1. bare Cu(111) surface relative to amorphous SiO2 with 4.1 OH nm⁻², initial uptake of pentakis(dimethylamido)tantalum after the inhibitor acetylacetone (enol) (100 Pa; a full layer wherever it stays), precursor at 10 Pa: transition-state theory on optB88-vdW//r2SCAN+rVV10 (no better than guessing on published processes) (remark: r2SCAN+rVV10 missed its lab check on sticking probabilities; first steps on ideal surfaces, not a film's selectivity; one patch of a glass that a learned potential made; the slab has a lower form; this approach missed its lab check on selectivity; uptake on Cu(111) may be too high) log10 of the uptake rate on Cu(111) over that on SiO2 (150 °C) 0.0, log10 of the uptake rate on Cu(111) over that on SiO2 (250 °C) -0.1, log10 of the uptake rate on Cu(111) over that on SiO2 (350 °C) -0.5
2. zinc blende AlN co-doped with 4.17% Zn and 2.08% Ta on the cation sites, stress-free, one quasi-random Al45Zn2TaN48 cell: LDA (remark: not checked against measurements) lattice constant a 4.360 Å